reduced-density amorphous InGaZnO4 (ρ = 5.53 g cm⁻³), O atom (bonded to 2 In and 1 Zn; 2.86 Å from the defect) at an O vacancy holding two H (charge +2; as one H on metal and a hydroxyl; the missing O was bonded to 2 In and 1 Zn; nearest metals In at 2.1 Å, In at 2.1 Å, Zn at 2.6 Å, Zn at 3.6 Å and Zn at 3.6 Å) | r2SCAN meta-GGA (remark: not checked against measurements; a learned potential made the glass; without the cell's charged background, about 0.2 eV higher per unit of positive charge; with the core hole its sign may differ) | initial-state contribution to the O 1s binding energy shift from the average over O atoms in the defect-free film -0.21 eV | initial-state contribution to the O 1s binding energy shift, referenced to the same atom with no defect present 0.20 eV